Calculated properties

According to r2SCAN+rVV10, KGeBr3 (potassium germanium bromide) (P21/m, monoclinic) has a mean energy of the filled bromine 4p states measured from the valence band edge of -1.82 eV.